{"compound": "Ba3Yb2MoO9", "space_group": "P-3m1, trigonal", "method": "r²SCAN", "Mo 4d orbital occupancy per atom": 3.3, "VBM-referenced center of mass of the occupied Mo 4d partial DOS [eV]": -5.17, "O 2p orbital occupancy per atom": 5.0, "VBM-referenced center of mass of the occupied O 2p partial DOS [eV]": -2.67}
{"compound": "Ca2Ag3Cl8", "space_group": "C2/m, monoclinic", "method": "r2SCAN+rVV10", "energy above the convex hull [meV atom⁻¹]": 61, "E_coh [eV per atom]": 3.47, "crystal density [g/cc]": 3.49}
{"compound": "ZnRhTeO6", "space_group": "P-31c, trigonal", "method": "r²SCAN", "nearest-neighbour bond length d(Te–O) [Å]": 1.94, "nearest-neighbour bond length d(Rh–O) [Å]": 1.98, "nearest-neighbour bond length d(Zn–O) [Å]": 2.13}
{"compound": "N2S3O", "space_group": "Cc", "method": "r2SCAN+rVV10 shifted to the HSE06 gap", "optical absorption edge at 1 μm⁻¹ (direct transitions only) [eV]": 3.15, "calculated offset of the absorption onset above the band gap [eV]": 0.10, "optical absorption edge at 10 μm⁻¹ (direct transitions only) [eV]": 3.16, "α at 589 nm (direct transitions only) [per μm]": 0.00, "maximum theoretical PV efficiency for a 0.5-micrometer-thick absorber (direct absorption only) [%]": 3.0}